Calculated properties

We ran PBE on the (100) surface of Mg5CdO6 [C2/m] (4.6 Å film) and found that its surface energy γ is 2.3 J/m2. We ran PBEsol on monoclinic In2N5Sc3(100) surface [C2/m] (18.6 Å slab) and found that its surface energy γ is 2.9 J/m2. When hexagonal OTi(11-20) surface [P-6m2] (7.0 Å slab) is calculated with MACE-MPA-0 (machine-learned potential), the surface energy γ is 1.4 J/m2. We ran PBE on orthorhombic CoMnNiPd(110) surface [Pmm2] (8.5 Å slab) (remark: doubtful: it includes the strain energy of another functional's geometry) and found that its surface energy γ is 1.9 J/m2. We ran LDA on orthorhombic Ni3Pd(110) surface [Pmmm] (8.3 Å slab) (remark: doubtful: it includes the strain energy of another functional's geometry) and found that its surface energy γ is 2.4 J/m2. When cubic H2Sr(111) surface [Fm-3m] (16.9 Å slab) is calculated with PET-OMAD-S (machine-learned potential), the surface energy γ is 0.4 J/m2. We ran PBEsol on the (010) surface of PtNiGeSi [P21/m] (7.2 Å film) (remark: doubtful: it includes the strain energy of another functional's geometry) and found that its surface energy γ is 1.7 J/m2. When CuPt-ordered AsIn2P(11-20) surface [R3m] (6.3 Å slab) is calculated with PET-MAD-S 1.6 (machine-learned potential), the surface energy γ is 0.7 J/m2. We ran PBE on rhombohedral CdO2Zn(11-20) surface [R3m] (5.1 Å slab) and found that its surface energy γ is 0.7 J/m2. We ran PET-MAD-S 1.6 (machine-learned potential) on orthorhombic Ga2InSb3(010) surface [Imm2] (6.7 Å slab) and found that its surface energy γ is 0.5 J/m2. When CuPt-ordered AsIn2Sb(11-20) surface (6.7 Å slab) is calculated with PET-OMAD-S (machine-learned potential), the surface energy γ is 0.5 J/m2. We ran PET-OMat-S (machine-learned potential) on the (11-20) surface of InB3P2Sb2 [R3m] (9.3 Å film) and found that its surface energy γ is 0.6 J/m2. We ran PBEsol on the (001) surface of reidite (O4SiZr) [I41/a] (5.2 Å slab) and found that its surface energy γ is 1.1 J/m2. When tetragonal AuPd(110) surface [P4/nmm] (4.0 Å slab) is calculated with SevenNet-l3i5 (machine-learned potential), the surface energy γ is 1.2 J/m2. We ran PBE on orthorhombic NbScSi2(010) surface [Pmn21] (6.9 Å slab) and found that its surface energy γ is 1.8 J/m2. We ran CHGNet 0.3.0 (machine-learned potential) on orthorhombic GeSiTi(010) surface [Fdd2] (4.3 Å slab) and found that its surface energy γ is 0.9 J/m2. We ran PBE+D3(BJ) on rhombohedral AlGaLa2O6(11-20) surface [R-3] (10.8 Å slab) (remark: doubtful: it includes the strain energy of another functional's geometry) and found that its surface energy γ is 1.5 J/m2. We ran RPBE on MnP-type NiSi(100) surface [Pnma] (5.1 Å slab) (remark: doubtful: it includes the strain energy of another functional's geometry) and found that its surface energy γ is 2.0 J/m2. When B1 CNb(001) surface (6.7 Å slab) is calculated with PBE (remark: doubtful: it includes the strain energy of another functional's geometry), the surface energy γ is 1.3 J/m2. In the lab, CNb (Fm-3m) shows a mean surface energy of 2.35 J/m². We ran PBE on the (11-20) surface of TaWN2 [P3m1] (4.5 Å film) (remark: doubtful: it includes the strain energy of another functional's geometry) and found that its surface energy γ is 1.4 J/m2. When the (100) surface of Fe2SeTe [Pmmn] (7.8 Å film) is calculated with vdW-DF-cx (remark: doubtful: it includes the strain energy of another functional's geometry), the surface energy γ is 0.8 J/m2. When tetragonal Te8TiW(100) surface [P422] (6.4 Å slab) is calculated with PET-MAD-S 1.6 (machine-learned potential), the surface energy γ is 0.1 J/m2. We ran PET-OMat-S (machine-learned potential) on hexagonal AuNaTe(11-20) surface [P63/mmc] (9.4 Å slab) and found that its surface energy γ is 0.1 J/m2. When monoclinic Al6As4PSb(010) surface [Cm] (18.4 Å slab) is calculated with PBEsol+D3(BJ) (remark: doubtful: it includes the strain energy of another functional's geometry), the surface energy γ is 1.1 J/m2. We ran r2SCAN on the (11-20) surface of W2MoN3 [P-6m2] (5.7 Å film) (remark: doubtful: it includes the strain energy of another functional's geometry) and found that its surface energy γ is 1.9 J/m2. We ran PBE on B2 AlCo(110) surface (4.0 Å slab) and found that its surface energy γ is 2.3 J/m2. We ran PET-OMAD-S (machine-learned potential) on orthorhombic AuPdSn8(010) surface [C222] (11.8 Å slab) and found that its surface energy γ is 0.4 J/m2. When orthorhombic MoW(010) surface [Cmmm] (4.4 Å slab) is calculated with PET-OMat-S (machine-learned potential), the surface energy γ is 2.9 J/m2. We ran PET-MAD-S 1.6 (machine-learned potential) on hexagonal InLaPt(10-10) surface [P-62m] (20.2 Å slab) and found that its surface energy γ is 1.2 J/m2. We ran PBE on bcc In(111) surface (15.1 Å slab) (remark: doubtful: it includes the strain energy of another functional's geometry) and found that its surface energy γ is 0.3 J/m2. As measured, In (I4/mmm) has a mean surface energy of 0.63 J/m² (generally measured just below melting point). When monoclinic Pt2S2SeTe(010) surface [Cm] (7.5 Å slab) is calculated with PET-OMat-S (machine-learned potential), the surface energy γ is 0.9 J/m2. We ran r2SCAN on the (11-20) surface of SnPbSTe [R3m] (8.8 Å film) and found that its surface energy γ is 0.2 J/m2.